First-principles data

Compound	Space group	System	Method	Remark	Result
diffusion of the Si self-interstitial along the coincidence interface of Si-terminated NiSi2(111) with Ta-terminated WC-type TaN(0001)	-	7:12 coincidence cell, rotation angle 10.9°, TaN strained by -1% and -1%	r²SCAN	this method missed its lab check; an idealized interface; the defect's lowest form includes an antisite, and might come apart	energy of the defect at the boundary minus that of the same defect in bulk NiSi2 -3.41 eV
O vacancy near the amorphous ZrO2/amorphous Al2O3 interface	-	5.4 Å into the amorphous ZrO2 from interface 1, total charge 0, reaction: the O vacancy + H2 → 2 H on its cations	RPBE	one path at one site in one model; the start was held apart, and is no minimum; the H2 is bound to the site; not checked against measurements	energy change from the isolated neutral site and gaseous H2 to the initial state 0.42 eV
hydroxylated β-Ga2O3(010) at a terminal OH coverage of 5.8 nm⁻² and a bridging OH coverage of 5.8 nm⁻²	-	O atom (in C2H6GaO3; bonded to O and C) of the adsorbed product of the step O-GaMe2* + O3 → O-GaMe(OOOMe)* (earlier: GaMe3 binds at O-H and loses Me as CH4), adsorbate coverage of 0.73 per nm²	r²SCAN on r²SCAN+rVV10 geometries	the product may have lower forms; less sure, as electrons probably drifted into a level that the hole pulls down	net Bader charge of the core-ionized oxygen atom, core-hole charge included -0.30 e; Bader electron gain ΔN of the adsorbate in response to core ionization (overestimates the transferred charge) 0.20
hydroxylated α-Al2O3(1-102), with 4.1 terminal OH and 4.1 bridging OH per nm², after replacing 8.2 OH per nm² by Cl	-	reaction OH(surface) + 1/2 Cl2(g) → Cl(surface) + 1/2 O2(g) + 1/2 H2(g), 1.22 nm² cell	rev-vdW-DF2//r²SCAN+rVV10	not checked against measurements; a rebuilt layer, which a real surface needn't reach; the starting surface has a lower form	ΔEr averaged over coverage from 0 to this value 1.84 eV
the reaction CH3OH* → CH2OH* + H* on Ir(111) precovered with 1.9 acac per nm²	-	1.61 nm² cell, acac: acetylacetonate	rev-vdW-DF2	this method missed its lab check on clean surfaces' barriers; any barrier to entering the layer is left out	ETS − E(gas-phase reactant) -0.13 eV
amorphous SiOC (9 at.% C, no H, modeled as Si42C10O64)	-	reaction Si-O + CH3OH → Si-OCH3 + H-O of one molecule with one Si-O bond, lowest value found among bonds of this type	rev-vdW-DF2 on r²SCAN+rVV10 geometries	barely checked against measurements; the glass is a bond-switching model; probably about 0.2 eV too low, to judge by coupled cluster on molecules	ETS (vs. free gas + empty glass) -0.35 eV
osmium monosilicide	Pm-3m, cubic	freestanding NW (wire axis ∥ [100], D = 1.15 nm), 24 atoms per unit cell, composition Os12Si12	RPBE on rescaled r²SCAN geometries	not checked against measurements; run without spin, though it may be magnetic	formation energy per atom relative to the parent bulk crystal at 0 K 0.588 eV per atom; surface excess energy based on nominal area at 0 K 2.09 J/m²
bare Cu(100)	-	ordered monolayer of the thiol C6H5F9S (R-SH → RS* + ½ H2, R = 1H,1H,2H,2H-perfluorohexyl), 2.63 molecules per nm², 1 per cell	rev-vdW-DF2	without the metal adatoms that real thiolates bind	count of tail torsion angles in the gauche state 0 per cell; average number of bonds to the surface 4 per molecule; mean molecule–substrate sulfur–copper bond distance 2.32 Å
wurtzite GaN	P63mc	Cd on Ga's site next to a vacancy of Ga, net spin 1 μB at charge +1 and 0 μB at charge 0	HSE06	the same atoms are lower as another defect; such values missed their lab check	spectral width of the emission at T = 0 K (e⁻ capture, initial q = +1) 0.42 eV; emission bandwidth at 0 K for hole capture by a center of charge 0 0.32 eV
gaseous Si(NMe2)3(OMe)	-	name: tris(dimethylamino)(methoxy)silane	G0W0@ωB97X-D3(BJ)//ωB97X-D3(BJ)	-	negative of the energy of occupied level 13 relative to vacuum, counted from the highest, degenerate levels grouped 15.5 eV; negative of the energy of occupied level 14 relative to vacuum, counted from the highest, degenerate levels grouped 16.2 eV; negative of the energy of occupied level 15 relative to vacuum, counted from the highest, degenerate levels grouped 16.3 eV; negative of the energy of occupied level 16 relative to vacuum, counted from the highest, degenerate levels grouped 17.4 eV
gaseous (CF3)2CO	-	name: hexafluoroacetone	binary-encounter-Bethe (BEB) theory on G0W0 levels//ωB97X-D3(BJ)	this method missed its lab check	peak electron-impact TICS 12.4 Å²
transition state in the aqueous oxidation of the Ge-Ge bond of Ge(GeH3)(OH)2-GeH3 (a cluster model of germanium) by Br2	-	3 further explicit waters, etchant at 1 mol/L, one-step oxidation; at this point: 2 Ge-Br bonds form, Ge-Ge breaks and Br-Br breaks	ωB97M-V/SMD//B3LYP-D4	-	Ge(central)–Ge(leaving) Wiberg index 0.69; partial charge on the central Ge from IAO population analysis 0.96 e; leaving Ge atom charge (IAO) 0.21 e; Ge-Br Wiberg bond order (forming bond) 0.16
amorphous phase of In-Ga-Zn-O with 1:2:1 cation stoichiometry	-	O atom (bonded to 1 In, 1 Ga and 2 Zn; 2.87 Å from the defect) at an O vacancy (charge +2; the missing O was bonded to 2 In and 1 Ga; nearest metals Ga at 2.4 Å, In at 2.4 Å, In at 2.4 Å, Zn at 3.0 Å and In at 3.6 Å)	r²SCAN	not checked against measurements; a learned potential made the glass; without the cell's charged background, about 0.2 eV higher per unit of positive charge; with the core hole its sign may differ	initial-state ΔBE(O 1s) vs. the O mean in the defect-free film 0.76 eV; O 1s binding energy shift in the initial-state approximation, relative to the same atom without the defect 0.57 eV
cubic zinc telluride	-	H–Al complex (H_i–Al_Zn), ground-state structure at each charge state q	r²SCAN	the pair may not be bound; not checked against measurements	algebraically smallest eigenvalue of Pij, the elastic dipole tensor, in the +2 charge state with EF at the valence-band edge (positive if the crystal expands) 8.0 eV; second-largest principal value of the elastic dipole tensor Pij at q = +2 with the Fermi level at the valence band edge (positive sign for expansion) 8.0 eV; elastic dipole tensor, max. principal value (q = +2, EF at VBM, > 0 for expansion) 9.8 eV
layered hexagonal Zn0.67Mg0.33O, held flat, with Zr substituted on 2.08% of cation sites and 2.08% of cation sites left vacant for charge compensation	-	stress-free, Zn30Mg16ZrO48 SQS supercell, one configuration	r²SCAN	not checked against measurements	a 3.444 Å; lattice constant c 4.397 Å
CF3CCHC(CF2)O* dissociating to CF2CCHC(CF2)O* + F* on Al/Cu-terminated θ-CuAl2(101)	-	-	optB88-vdW//rev-vdW-DF2	not checked against measurements	reaction energy with each species adsorbed separately -1.29 eV
*CH2N → *CH2 + *N on NiAl(100) (Al-terminated)	-	-	RPBE//rev-vdW-DF2	-	activation energy from the adsorbed reactant 1.39 eV
Al2SbAs	P-4m2, tetragonal	Na-on-Al substitution, ordered compound, μi set to the pure elements	r²SCAN+rVV10 with HSE06 band edges + a polaron self-interaction correction	not checked against measurements	ΔHf (EF = E_VBM + Eg/2) 1.82 eV; lowest-formation-energy charge state at midgap -1 e
amorphous HfO2 with 6.7 F per nm²	-	F atom (bonded to W; one of 3 alike) of intact adsorbed WF6, coverage 0.84 per nm²	PBEsol ΔSCF on r²SCAN+rVV10 geometries	not checked against measurements; one small patch, and a learned potential made the glass; the surface is metastable, as it has a lower form; a bond of the surface opens	F 1s core-level shift (CLS) from the line of F bound to W in gas-phase WF6 -2.54 eV
zinc-blende SiGe	F-43m, cubic	O–P complex (O_i–P_Ge), an ordered alloy, charge -1, C2v symmetry, local vibrational mode: the 2nd highest of 8	PBEsol at r²SCAN's lattice	-	harmonic frequency calculated in the 64-atom host supercell with one k-point 549 cm-1
polar orthorhombic (Pca21) Hf0.5Zr0.5O2 with Ga on 3.12% of the cation sites and F on 1.56% of the anion sites	-	stress-free, one quasi-random Zr16Hf15GaO63F cell, single domain, axis 1 the long one and 3 along the polarization as counted from fluorite	r²SCAN	not checked against measurements	piezoelectric charge constant d33 -1.7 pm/V; piezoelectric charge constant d31 -4.7 pm/V; piezoelectric charge constant d32 -2.2 pm/V; piezoelectric charge constant d15 -4.7 pm/V; piezoelectric charge constant d24 8.2 pm/V; effective d33,f of a film clamped by its substrate, along c -3.62 pm/V
amorphous phase of In-Ga-Zn-O with 2:1:2 cation stoichiometry	-	O atom (bonded to 1 In, 1 Ga and 2 Zn; 3.18 Å from the defect) at two interstitial H from a split H2 (charge 0; as one H on metal and a hydroxyl; the metals nearest to either H are In at 1.9 Å, Zn at 2.4 Å, Zn at 2.4 Å, Zn at 2.5 Å and Zn at 2.5 Å)	LAK on r²SCAN geometries	such values missed their lab check; a learned potential made the glass	¹⁷O QCC (C_Q) 2.39 MHz
amorphous In-Zn oxide (In:Zn = 1:1)	-	In atom (bonded to 5 O; 2.63 Å from the defect) at interstitial H (charge +1; as a hydroxyl; nearest metals Zn at 2.5 Å, In at 2.6 Å, In at 2.6 Å, In at 2.7 Å and In at 3.1 Å)	LAK on r²SCAN geometries	such values missed their lab check, which had only other elements; a learned potential made the glass; includes a lasting rearrangement of the glass	¹¹⁵In C_Q 291 MHz
O vacancy filled by one H in amorphous In-Ga-Sn oxide, In:Ga:Sn atomic ratio 4:1:1	-	-	r²SCAN	a learned potential made the glass; not checked against measurements; leaves out levels buried in the valence band; some of its traps are shallow in r2SCAN, and may ionise in a larger cell	σ(occupied KS defect level) over sites, q = -1 0.27 eV
Zn solutes at the coherent Σ3 (112) twin, tilt axis [1-10], in bcc W	-	solute in place of W, solute density per area 8.13 nm⁻²	PBEsol + Landauer transport	the same calculation in r2SCAN missed its lab check on pure metals' clean boundaries; may not be converged	ΔRA relative to the clean boundary 0.572 fΩ m²; RA 1.54 fΩ m²; mean electron reflection probability 58.6 %; conductance per area from the Landauer formula 0.3815 ×10¹⁵ S/m²
isolated W adatom on Mo(110) under 3% biaxial compressive strain	-	-	RPBE	not checked against measurements	adatom migration barrier for hopping in the most favorable direction 0.668 eV
amorphous indium zinc oxide with an atomic In:Zn ratio of 5:1	-	Zn atom (bonded to 4 O; 2.53 Å from the defect) at interstitial H (charge +1; as a hydroxyl; nearest metals Zn at 2.5 Å, In at 2.6 Å, In at 2.7 Å, In at 2.9 Å and In at 3.1 Å)	LAK on r²SCAN geometries	such values missed their lab check; a learned potential made the glass	⁶⁷Zn quadrupolar coupling constant C_Q 36.7 MHz
ScAl	Pm-3m, cubic	free-standing (110) slab, 1.91 nm thick,, 8-monolayer film, J ∥ [1-10], 300 K	PBEsol on rescaled r²SCAN geometries	not checked against measurements	ballistic-limit G/W 9.38 G₀/nm; ballistic conductance per unit cross-sectional area 0.384 ×10¹⁵ S/m²; ballistic conductance per unit area relative to bulk 1.01; σ/σ_bulk in the constant relaxation time approximation with τ = τ_bulk 0.758
a Si vacancy near the interface of HfO2/SiO2 on Si(110)	-	6.5 Å into the Si from interface 1, the upper (110) face of Si against SiO2, at a site bonded to 4 Si, Fermi level at the VBM of Si, against Si	HSE06	one site in one model; not checked against measurements	E_form(q = -2) 5.28 eV
substitutional gallium (Ga_Si) near the interface in an amorphous SiO2-on-InGaZnO4 stack, both layers amorphous	-	0.1 Å into the amorphous SiO2 from interface 1, at a site bonded to 4 O, Fermi level at the VBM of amorphous InGaZnO4, against α-Ga and Si	HSE06	one site in one model; not converged with the cell's size; a hybrid's energy for a metal is a doubtful reference; not checked against measurements	E_form(q = +1) 4.88 eV
4H-SiC	P63mc	Al on Si's site next to interstitial C, in its lowest form at each charge	r²SCAN	not checked against measurements	charge-state -1 relaxation volume, Fermi level pinned to the valence band edge 14.4 Å3; V_rel (q = -1, EF = CBM) 14.0 Å3; rate of change of the formation energy with equibiaxial tensile strain in (001), charge -1, Fermi level at the top of the valence band -389 meV/%; minimum ∂E_form/∂ε over orientations, uniaxial tension along [100] with lateral relaxation, charge state -1, Fermi level at Ev -259 meV/%; max. dE_f/dε over orientations (uniaxial stress ∥ [100], tensile ε > 0, q = -1, EF = E_VBM) -104 meV/%
F-modified Al(100) (6.3 F nm⁻² added to the bare surface)	-	recoil ejection of F from the surface, single recoil event of 8.199 eV, outermost F knocked outward at 0° to the surface normal, 1 F-Al bond to the substrate, 1.27 nm² supercell at 0 K	r²SCAN molecular dynamics	-	F kinetic energy perpendicular to the surface at 6.16 fs 6.32 eV; F kinetic energy perpendicular to the surface at 13.51 fs 4.14 eV; F kinetic energy perpendicular to the surface at 21.03 fs 2.78 eV; F kinetic energy perpendicular to the surface at 32.28 fs 1.76 eV; F kinetic energy perpendicular to the surface at 45.99 fs 1.29 eV; F kinetic energy perpendicular to the surface at 58.79 fs 1.14 eV